Calculated properties

## CH3OH(ads) → CH3O(ads) + H(ads) on chd-precovered (1.2 nm⁻²) Ru(10-15), 1.69 nm² cell, chd: 1,3-cyclohexadiene
rev-vdW-DF2 results
remark: not checked against measurements
ΔE_rxn (species adsorbed separately): -0.90 eV

## (111) facet of In2O3 in the bixbyite structure, hydroxylated to 3.4 bridging OH per nm², C atom (in C6H18N3Sn; bonded to 3 H and N; one of 6 alike) of the adsorbed product of the step O-H* + Sn(NMe2)4 → O-Sn(NMe2)3* + HNMe2, coverage 0.56 per nm²
r2SCAN+rVV10 results
remark: the product may have lower forms
smallest bond length d(C–H): 1.09 Å
longest C–H bond length: 1.10 Å
internuclear distance of the carbon-nitrogen bond: 1.47 Å
perpendicular height above the outermost heavy atom of the adsorbate-free substrate: 1.8 Å

## a free-standing (100) film of 7 cation layers cut from antipolar orthorhombic (Pbca) Hf0.5Zr0.5O2, indexed on a 10.0 × 5.2 × 5.1 Å cell, Hf and Zr in alternate planes, bare
r2SCAN+rVV10 results
remark: not checked against measurements
surface stress σ_s parallel to the 5.06 Å side of the cell (+ tensile, − compressive): 0.37 N/m
surface stress in the in-plane direction orthogonal to the 5.06 Å edge of the surface cell (positive values tensile): 2.79 N/m
unsigned shear surface stress along the cell's 5.06 Å side: 3.98 N/m

## amorphous In-Ga oxide (In:Ga = 1:1), defect-free, quenched sample 6
HSE06 ΔSCF on r2SCAN geometries results
remark: such values missed their lab check; a learned potential made the glass
shift of the mean ΔBE (O 1s − In 3d) from its value in crystalline In2O3: 0.07 eV
Δ[E_B(O 1s) − E_B(Ga 2p)] (mean binding energies, relative to crystalline β-Ga2O3): -0.20 eV

## Si–Cl bond cleavage by F⁻ in Si(SiH3)3–Cl (a cluster model of halogen-etched silicon) in aqueous solution, 2 further explicit waters, etchant at 1 mol/L, associative path
PBE0-D3(BJ)/SMD//B3LYP-D4 results
remark: this method missed its lab check; rough, as its top isn't a saddle
Δ‡G at 25 °C (greatest increase from the reactants or any preceding local minimum): 31.2 kJ mol⁻¹
per-bond log10 TST rate (rate in s⁻¹) for 1 M etchant at T = 25 °C: 7.3

## ferroelectric Pca21-phase ZrO2 with uncompensated V_O (1.56% of O sites), (111) film at -2% biaxial strain, Zr32O63 cell, uniform polarization reversal with oxygen crossing the cation planes, through Pbcm
r2SCAN+rVV10 results
volume per cation site (TS): 32.40 Å³
computed band gap (at the transition state): 2.0 eV

## o-phase Hf0.5Zr0.5O2(100) on an amorphous SiO2 layer, added F atom (bonded to 1 Zr at 2.07 Å and 1 Hf at 2.17 Å with an angle of 123°; 0.7 Å into the orthorhombic Hf0.5Zr0.5O2 from the interface) at an O vacancy with added F (charge +1; 0.7 Å into the orthorhombic Hf0.5Zr0.5O2 from the interface) in a stack
r2SCAN ΔSCF on HSE06 geometries results
remark: atoms' shifts narrowly missed their lab check; one small model of the interface; the alloy is an ordered stand-in
core-level F 1s binding energy (from the valence band maximum of orthorhombic Hf0.5Zr0.5O2, calibrated to one measured line): 683.49 eV

## Bi_4 on hydroxylated α-Al2O3(0001) (15.3 bridging OH nm⁻²), unreacted with the surface
r2SCAN+rVV10 results
remark: this method missed its lab check; the flat form isn't level
total energy difference, heaped or upright configuration minus flat-lying configuration: -1.50 eV

## SiH2I2 adsorbed on bare Ti(0001), coverage 0.84 per nm², reacted: split into SiH (on Ti), H (on Ti) and 2 × I (on Ti), 1 Si-H and 2 I-Si bonds opened
vdW-DF2 results
closest bonding distance of adsorbate Si to surface Ti: 2.51 Å

## Ag atom dissolved interstitially in amorphous HfSiO4, charge +1, mean over cells
r2SCAN+rVV10 on r2SCAN geometries results
remark: not checked against measurements; a learned potential made the glass
activation barrier for moving 10 Å from the ground-state site: 1.29 eV

## tetragonal (P42/nmc) Hf0.75Zr0.25O2 with Ca on 3.12% of the cation sites and compensating vacancies on 1.56% of the O sites, stress-free, one quasi-random Hf23Zr8CaO63 cell
GGA-PBEsol results
remark: not checked against measurements
computed band gap (counting any defect levels): 4.2 eV

## the reaction Ir(PF3)* → Ir* + PF3* on Si-terminated IrSi(011) (axes b < a < c) precovered with 10.2 P per nm², 1.57 nm² cell
rev-vdW-DF2 results
remark: this method missed its lab check on clean surfaces' barriers
activation barrier relative to the adsorbed reactant: 1.64 eV
change in apparent activation energy relative to the clean surface, both measured from the gas phase: -0.54 eV

## molybdenite (molybdenum disulfide) [P6_3/mmc, hexagonal], titanium-for-molybdenum substitution complexed with the hydrogen interstitial, 2H polytype, at the measured lattice, charge -1, Cs symmetry, local vibrational mode: the 3rd highest of 3, a bend or wag of H across its bond to S
r²SCAN results
remark: the structure may be metastable in r2SCAN
isotopic shift of the harmonic frequency on replacing ³²S with ³⁴S at one site 1.35 Å from the H atom of the defect: -1.9 cm⁻¹

## individual Ti atom on an uncovered RuAl(110) substrate
r2SCAN+rVV10 results
remark: this method missed its lab check on barriers; the program warned about an electronic state; the slab's magnetism may be an artefact
hopping barrier along the easiest diffusion direction: 1.139 eV
activation energy for adatom hopping in the second easiest direction: 1.255 eV

## polar o-ZrO2 with 12.5% of the cations replaced by Y and 3.12% of the O sites left vacant as compensation, (111) film at +2% biaxial strain, one quasi-random Zr28Y4O62 cell, uniform polarization reversal through the tetragonal structure
HSE06 on r2SCAN+rVV10 geometries results
remark: not checked against measurements; the polar phase is strongly distorted; a more distorted form of the stress-free polar phase is lower; the tetragonal structure is distorted; the reversed state isn't stable
E_b to reach the tetragonal phase: 1.9 meV per formula unit

## vapor-phase ligand metathesis of GeCl3CH3 with Al(CH3)3 giving GeCl2(CH3)2 and Al(CH3)2Cl
ωB97M-V//ωB97X-D3(BJ) results
remark: not checked against measurements
singlet TS enthalpy relative to isolated reactants (T = 298 K): 50.9 kJ mol⁻¹

## amorphous gallium zinc oxide with an atomic Ga:Zn ratio of 1:2, O atom (of a hydroxyl; neighbours Zn at 1.93 Å (which has 4 O), Zn at 1.97 Å (3 O); H at 0.971 Å; 0.97 Å from the defect) at interstitial H (charge -1; as a hydroxyl; nearest metals Zn at 2.4 Å, Zn at 2.5 Å, Zn at 2.6 Å, Zn at 2.6 Å and Ga at 3.2 Å)
HSE06 ΔSCF on r2SCAN geometries results
remark: a learned potential made the glass; metals trap two of the electrons, and in HSE06 such forms are almost never as stable as charge +1; includes a lasting rearrangement of the glass; without the cell's charged background, about 0.2 eV higher per unit of positive charge
oxygen 1s core-level binding energy minus its mean value in the film without defects: 0.85 eV

## polar orthorhombic (Pca21) ZrO2 with V on 3.12% of the cation sites and N on 1.56% of the anion sites, stress-free, one quasi-random Zr31VO63N cell, single domain, axis 1 the long one and 3 along the polarization as counted from fluorite
GGA-PBEsol results
remark: not checked against measurements
second-order elastic constant C44: 78 GPa
second-order elastic constant C55: 76 GPa
second-order elastic constant C66: 114 GPa

## the gas-phase ion-pair formation e⁻ + AcOnBu → CH3CH2CH2CH2O⁻ + CH3CO⁺ + e⁻, parent molecule: butyl acetate
CCSD(T)//ωB97X-D3(BJ) results
remark: not checked against measurements
thermochemical threshold E_th(0 K): 9.44 eV

## V_As–F complex near the Al2O3/cation-terminated In0.5Ga0.5As(001) interface, 2.0 Å into the In0.5Ga0.5As from interface 1, the upper cation-terminated (001) face of In0.5Ga0.5As against Al2O3
r²SCAN results
remark: one site in one model; includes a wider rearrangement of the stack; not checked against measurements
energy released on binding a free F atom, with the defect in charge state 0 both before and after: 4.98 eV
energy released on binding a free F atom, with the defect in charge state -1 both before and after: 4.28 eV
energy released on binding a free F atom, with the defect in charge state -2 both before and after: 5.13 eV
binding energy relative to an isolated F atom (positive if bound) with the Fermi level at the valence band maximum of In0.5Ga0.5As: 4.54 eV
binding energy relative to an isolated F atom with the Fermi level at midgap of In0.5Ga0.5As (positive = bound): 4.64 eV
E_bind(F) (isolated-atom reference, exothermic positive, E_F = E_CBM of In0.5Ga0.5As): 4.74 eV

## decomposition of adsorbed AlH(CH3)2 to adsorbed AlH(CH3) and CH3 over Al/Rh-terminated RhAl(110) with 15.8 preadsorbed rhodium atoms per square nanometer, 1.01 nm² cell
r2SCAN+rVV10//rev-vdW-DF2 results
remark: the same calculation in rev-vdW-DF2 missed its lab check on clean surfaces' barriers; a bond is so stretched that an adsorbate may be little more than its pieces; a pose with a barely broken bond is lower; an adsorbed state may be short-lived; the barrier may be far too high, as the top wasn't joined to the reactant; no saddle, as the path falls straight to the products
maximum energy along the proposed path relative to the separately adsorbed products: 0.83 eV

## β-Si3N4(0001) slab with 6.0 NH2 and 6.0 NH surface sites per nm², reaction N-H* + SiH3(NEt2) → N-SiH3* + HNEt2 (first ligand exchange), 1.50 nm² cell
rev-vdW-DF2//r2SCAN+rVV10 results
remark: not checked against measurements
adsorption energy prior to reaction (negative values indicate binding): -0.48 eV
reaction energy from separated reactants to separated products: -0.36 eV
energy change on going from infinitely separated reactants to surface-bound products, before any desorb: -0.60 eV
energy of desorption of the volatile reaction product: 0.24 eV

## adsorbed Ti cluster of size n = 3 on Rh(111), lowest form found, unreacted with the surface
r2SCAN+rVV10 results
remark: this method missed its lab check; the slab's magnetism may be an artefact
island binding energy per atom with respect to well-separated adatoms (> 0 if bound): -0.22 eV
E_f/atom, referenced to the bulk metal: -1.10 eV
average energy per atom needed to remove all atoms of the cluster from the surface to vacuum as free atoms: 5.98 eV

## wurtzite AlN [P63mc], Zr on Al's site next to interstitial H, charge -1, Cs symmetry, atom: the defect's H, with 2 Al and 1 Zr as neighbours
r²SCAN results
largest principal self-force constant with all other atoms frozen: 12.9 eV/Å²
self-force constant along the middle principal axis with the rest of the lattice frozen: 8.47 eV/Å²
smallest eigenvalue of the on-site force-constant matrix with all other atoms held fixed: 5.43 eV/Å²
H − D isotopic difference in harmonic zero-point vibrational energy (ZPVE): 83 meV